crystal	case	theory	remark	energy of the segregated solute minus that of the solute on a substitutional site in bulk Ru [eV]
Zn at the (11-21)[1-100] symmetric tilt grain boundary in hcp Ru	substituting for Ru on the boundary plane, one solute atom per 0.84 nm²	r²SCAN	this method missed its lab check	-0.54